{"compound": "gaseous TiF2(NMe2)2", "system": "name: bis(dimethylamido)difluorotitanium", "method": "ωB97M-V//ωB97X-D3(BJ)", "Ti 3d component of the MO hosting the attached electron after geometry relaxation of the anion [%]": 85, "F 2p component of the MO hosting the attached electron after geometry relaxation of the anion [%]": 5, "fraction of the excess-electron orbital not spanned by the occupied free-atom shells at the anion equilibrium geometry [%]": 6, "RMS radius of the excess-electron orbital in the relaxed anion [Å]": 1.1}
{"compound": "gaseous TiCl2Br2", "system": "name: dibromodichlorotitanium", "method": "ωB97M-V//ωB97X-D3(BJ)", "Ti 3d component of the MO hosting the attached electron after geometry relaxation of the anion [%]": 72, "Br 4p component of the MO hosting the attached electron after geometry relaxation of the anion [%]": 11, "Cl 3p component of the MO hosting the attached electron after geometry relaxation of the anion [%]": 8, "fraction of the excess-electron orbital not spanned by the occupied free-atom shells at the anion equilibrium geometry [%]": 8, "RMS radius of the excess-electron orbital in the relaxed anion [Å]": 1.4}
{"compound": "gaseous TiF2(NH2)", "system": "name: amidodifluorotitanium", "method": "ωB97M-V//ωB97X-D3(BJ)", "remark": "a ground state's spin is unsure; spin-contaminated", "Ti 3d component of the MO hosting the attached electron after geometry relaxation of the anion [%]": 69, "Ti 4s component of the MO hosting the attached electron after geometry relaxation of the anion [%]": 27, "RMS radius of the excess-electron orbital in the relaxed anion [Å]": 1.6}
{"compound": "gaseous Ti(NHMe)(OMe)3", "system": "name: trimethoxo(methylamido)titanium", "method": "ωB97M-V//ωB97X-D3(BJ)", "Ti 3d component of the MO hosting the attached electron after geometry relaxation of the anion [%]": 83, "O 2p component of the MO hosting the attached electron after geometry relaxation of the anion [%]": 5, "fraction of the excess-electron orbital not spanned by the occupied free-atom shells at the anion equilibrium geometry [%]": 7, "RMS radius of the excess-electron orbital in the relaxed anion [Å]": 1.2}